DFT results

Pd2InSn intermetallic (Pmmn) by r2SCAN → permittivity at 633 nm (ε1) -9.0, permittivity at 633 nm (ε2) 6.1
Cu3GeS4 (I-42m) by r2SCAN → states at the Fermi level 0.59 per eV per atom
Sc4Ni2Pd intermetallic (R-3m) by r2SCAN → absorption of a small sphere in water (400 to 700 nm) 20 μm²/μm³, absorption of a small sphere in water (700 to 1350 nm) 7.6 μm²/μm³
Pt9AgIn2 intermetallic (P4/mmm) by r2SCAN → volume 16.0 Å³/atom
La2ZnAl3 intermetallic (P6_3/mmc) by r2SCAN → states at the Fermi level per eV per atom of its element (La 5d) 0.64, states at the Fermi level per eV per atom of its element (La 4f) 0.079, states at the Fermi level per eV per atom of its element (Zn 3d) 0.011, states at the Fermi level per eV per atom of its element (Al 3p) 0.19
ScCu6Al6 (Immm) by r2SCAN → colour CIELAB (L*) 80, colour CIELAB (a*) 1, colour CIELAB (b*) 2, colour CIELAB (C*) 2
PbNi6Mn2Te3O18 (P63/m) by r2SCAN+U → mean Bader basin volume (Pb) 21.5 Å³, mean Bader basin volume (Ni) 8.6 Å³, mean Bader basin volume (Mn) 9.7 Å³, mean Bader basin volume (Te) 8.7 Å³, mean Bader basin volume (O) 11.8 Å³
cadmium antimonide (CdSb2) (P4_32_12) by r2SCAN+rVV10 shifted to the HSE06 gap → computed onset above band gap 0.15 eV, onset of direct absorption at 10 per μm 1.77 eV, direct absorption at 589 nm 24 per μm, efficiency of an ideal solar cell 0.5 μm thick by direct absorption 29.3 %